Calculated properties

[DFT (PBEsol)] tetragonal W2Ir3Zn in P4/mmm, neutral N_i, 24-atom cell, from the pure elements: defect formation enthalpy ΔHf = 0.69 eV
[HSE06 hybrid DFT] CuZnBi in F-43m, (110) surface, 8.7 Å film: density of states within about 0.2 eV of the Fermi energy = 0.102 states/eV per atom